At the HSE06 (relaxed in HSE06) level, substitutional Cl at the O site in amorphous Ga2O3 (O site with O–Ga bonds of 1.79, 1.86 and 1.98 Å before defect formation, εF at the CBM, μ = ½E(Cl2) and ½E(O2)) (remark: a learned potential made the glass; not checked against measurements; one site in one model; the ion has left its site, so it's more like an interstitial near a neutral vacancy; includes a lasting rearrangement of the glass) shows a formation energy (charge -1) of 2.91 eV.